Within HISS, model 2 of the a-HfO2/a-SiO2 interface with a nearby O vacancy and added N (1.0 Å into the amorphous HfO2 from interface 1) (remark: one site in one model; a metastable level in HSE06; includes a wider rearrangement of the stack; an unsure charge correction; the same calculation in HSE06 missed its lab check) is found to have a (+4/+3) charge transition level above the a-HfO2 VBM of 2.68 eV.